Simulation summary

Task: estimate the PBEsol result for gahnite (zinc aluminate) (+0.75% uniaxial strain along [111]).
Answer: E_strained − E_unstrained 0.512 meV per atom and uniaxial tensile stress (negative in compression) 2.526 GPa

Q: What does PBE give for Ga2Al2N2AsP (space group P2) (+1.5% biaxial strain in the (001) plane)?
A: The E_strained − E_unstrained is 3.654 meV per atom and the average in-plane stress (tensile positive) is 2.369 GPa.

Task: estimate the PBEsol result for D019 Ti3Ga (+1.5% biaxial strain in the (0001) plane).
Answer: E_strained − E_unstrained 5.365 meV per atom and average in-plane stress (tensile positive) 3.427 GPa

Q: What does PET-OMat-S (machine-learned potential) give for ordered Ge1.5Si1.5N4 (space group P-6) (+1% uniaxial strain along [0001])?
A: The E_strained − E_unstrained is 1.457 meV per atom and the uniaxial tensile stress (negative in compression) is 4.016 GPa.

Q: What does PET-OMat-S (machine-learned potential) give for Sn3Ge2SiN8 (space group Pm) (+1% biaxial strain in the (001) plane)?
A: The E_strained − E_unstrained is 2.034 meV per atom and the average in-plane stress (tensile positive) is 2.218 GPa.

Task: estimate the PET-MAD-S 1.6 (machine-learned potential) result for LaIr3 (space group R-3m) (-1.6% biaxial strain in the (0001) plane).
Answer: E_strained − E_unstrained 7.917 meV per atom and average in-plane stress (tensile positive) -4.396 GPa

Task: estimate the rigid-ion Morse (force field) result for lithium calcium silicate (space group P3_121) (+1.2% uniaxial strain along [0001]).
Answer: E_strained − E_unstrained 0.614 meV per atom and uniaxial tensile stress (negative in compression) 1.503 GPa

Task: estimate the SevenNet-0 (machine-learned potential) result for Si3CGe2 (space group P3m1) (-4.5% biaxial strain in the (0001) plane) (remark: doubtful: it relaxed to a cell whose proportions differ from the given one's by over 8%).
Answer: E_strained − E_unstrained 24.86 meV per atom and average in-plane stress (tensile positive) -4.593 GPa

Task: estimate the PBE result for Ga3As2Sb (space group Imm2) (-3% biaxial strain in the (100) plane).
Answer: E_strained − E_unstrained 18.04 meV per atom and average in-plane stress (tensile positive) -3.853 GPa

Task: estimate the PET-OMAD-S+D3(BJ) (machine-learned potential) result for HfGeSiN4 (space group Cm) (+2.4% biaxial strain in the (001) plane).
Answer: E_strained − E_unstrained 16.37 meV per atom and average in-plane stress (tensile positive) 9.908 GPa

Task: estimate the MACE-MPA-0 (machine-learned potential) result for B20 CoSi (space group P213) (+2% uniaxial strain along [001]).
Answer: E_strained − E_unstrained 4.034 meV per atom and uniaxial tensile stress (negative in compression) 5.855 GPa

Q: What does PBEsol give for HfTi3O8 (space group P-4m2) (-0.5% biaxial strain in the (100) plane)?
A: The E_strained − E_unstrained is 0.678 meV per atom and the average in-plane stress (tensile positive) is -1.637 GPa.

Q: What does PET-OMat-S (machine-learned potential) give for PdCrO2 (space group C2/m) (+1% biaxial strain in the (001) plane) (remark: doubtful)?
A: The E_strained − E_unstrained is 1.836 meV per atom and the average in-plane stress (tensile positive) is 2.458 GPa.

Q: What does PBE give for Al4GeSiS10 (space group Pmn2_1) (+1.6% biaxial strain in the (001) plane, other dimensions held)?
A: The E_strained − E_unstrained is 3.695 meV per atom and the average in-plane stress (tensile positive) is 1.925 GPa.

Task: estimate the GFN1-xTB (tight binding) result for a sheet of ZrS2 (-1% biaxial strain in its plane).
Answer: E_strained − E_unstrained 1.710 meV per atom and average in-plane stress (tensile positive) -0.676 N/m

Q: What does Stillinger-Weber (force field) give for Cd5ZnS6 (space group P3m1) (+1% biaxial strain in the (0001) plane, other dimensions held)?
A: The E_strained − E_unstrained is 2.455 meV per atom and the average in-plane stress (tensile positive) is 1.610 GPa.

Q: What does SevenNet-l3i5 (machine-learned potential) give for TaNbW5Mo (space group R3m) (-1.6% biaxial strain in the (0001) plane)?
A: The E_strained − E_unstrained is 9.284 meV per atom and the average in-plane stress (tensile positive) is -5.748 GPa.

Task: estimate the rigid-ion Morse (force field) result for zirconium orthosilicate (space group P6_3mc) (+1% biaxial strain in the (0001) plane).
Answer: E_strained − E_unstrained 1.968 meV per atom and average in-plane stress (tensile positive) 1.306 GPa

Task: estimate the PBEsol result for Ge7C (space group P-43m) (+3% biaxial strain in the (001) plane, other dimensions held) (remark: doubtful).
Answer: E_strained − E_unstrained 19.12 meV per atom

Q: What does PET-OMAD-S (machine-learned potential) give for BST50 (space group Pm) (+3% uniaxial strain along [100])?
A: The E_strained − E_unstrained is 2.429 meV per atom and the uniaxial tensile stress (negative in compression) is 2.062 GPa.

Q: What does LDA give for PbSn4SeTe4 (space group I4/mmm) (-1% biaxial strain in the (001) plane)?
A: The E_strained − E_unstrained is 2.794 meV per atom and the average in-plane stress (tensile positive) is -1.546 GPa.

Q: What does PBEsol give for rutile tungsten dioxide (space group P4_2/mnm) (-2.4% biaxial strain in the (001) plane)?
A: The E_strained − E_unstrained is 28.34 meV per atom and the average in-plane stress (tensile positive) is -16.89 GPa.

Q: What does r2SCAN give for silicon dioxide (space group Cmcm) (+0.5% biaxial strain in the (100) plane)?
A: The E_strained − E_unstrained is 0.335 meV per atom and the average in-plane stress (tensile positive) is 0.097 GPa.

Task: estimate the PET-OMat-S (machine-learned potential) result for lutetium nickel borocarbide (space group I4/mmm) (+1% biaxial strain in the (110) plane, other dimensions held).
Answer: E_strained − E_unstrained 2.894 meV per atom and average in-plane stress (tensile positive) 4.324 GPa